Calculated properties

crystal & space group & case & functional & surface energy per unit area [J m⁻²] \\
\hline
fluorite-type LaH2 & Fm-3m & (110) surface, 7.9 Å film & DFT (PBEsol) & 0.95 \\
γ-triphosphorus pentanitride & Imm2, orthorhombic & (100) surface plane, 6.5 Å film & r2SCAN meta-GGA & 3.82 \\